Computed values

We ran BEEF-vdW on TaNb2SiC4 (space group P3m1) (P3m1 order with 30% unlike pairs) (remark: doubtful: it includes the strain energy of another functional's geometry) and found that its formation energy is 0.04 eV/atom.
We ran BLYP on LaPdGa2Si (space group I4mm) (remark: doubtful: it includes the strain energy of another functional's geometry) and found that its formation energy is -0.59 eV/atom.
We ran MS1 on BaCoSn3 (space group I4mm) (remark: doubtful: it includes the strain energy of another functional's geometry) and found that its formation energy is -0.41 eV/atom.
When HfCoIn5 (space group P4/mmm) is calculated with r2SCAN+rVV10, the formation energy is -0.09 eV/atom.